DFT results

crystal	symmetry	method	remark	result
HgMg2S2Te	#44	MACE-MPA-0 (machine-learned potential)	without LO-TO splitting	highest zone-center phonon 299 cm⁻¹
CB4Cl6O	#160	DFT-LDA	doubtful: the result may have an error that comes from the set-up or the analysis	hole mass (harmonic mean over directions) 4.612 m_e